compound & space group & case & theory & electron affinity [eV] \\
\hline
Cs$_{2}$MoOF$_{5}$(1 0 0) surface & No. 107 & 9.7 Å thick film & HSE06 hybrid DFT & 2.79 \\
LiAg$_{3}$Cl$_{4}$(1 0 0) surface & No. 121 & 8.7 Å thick film & WC & 4.96 \\